CaWO4 in P2/c
functional: MGGAC
calculated electronic band gap: 4.2 eV